Compound & System & Theory & Remark & Shortest Hf–O bond length [Å] & Longest Hf-O bond distance [Å] & Bond length between surface Hf and adsorbate Cl [Å] \\
\hline
hydroxylated monoclinic HfO2(-111), with 2.3 terminal OH and 2.3 bridging OH per nm² & surface Hf atom (bonded to 6 O, and to Cl of the adsorbate; 1.5 Å below the adsorbate-free surface's top heavy atom; one of 2 alike) beside reacted SiMeCl3 (split into CH3Cl2Si (on Hf and O) and Cl (on Hf)), coverage 0.76 per nm² & r²SCAN+rVV10 & other products may be lower & 1.99 & 2.43 & 2.49 \\